yttrium diboride in contact with zinc oxide (0001) | r2SCAN with HSE06 band edges (remark: this method failed its lab check) | electron barrier -0.91 eV | hole barrier 3.41 eV
Pm-3m NdZn(110) on I-42d CuAlTe2(110) | r2SCAN+rVV10 with HSE06 band edges (remark: this method failed a lab check: a barrier's change between two metals on one substrate; 4f levels left out) | electron barrier 0.98 eV | hole barrier 1.13 eV
Cd(0001) on Al2O3(0001) (corundum structure) | r2SCAN+rVV10 with HSE06 band edges | electron barrier 4.72 eV
amorphous Al0.8Ca0.2O1.4/ML tungsten diselenide interface | r2SCAN with hybrid band edges (remark: a learned potential made the glass; this method failed its lab check) | electron barrier 1.99 eV | hole barrier 3.234 eV